[DFT-PBEsol] Au3NbTe4 (P-43m) (remark: doubtful): mean electron mass = 1.00 m_e
[DFT-PBEsol] CsO4Br (F-43m): mean electron mass = 0.70 m_e
[DFT (LDA)] MgY2SnO6 (R-3): mean electron mass = 0.45 m_e
[DFT-HSE06] RbTlHgS2 (P2/c, monoclinic): mean electron mass = 0.62 m_e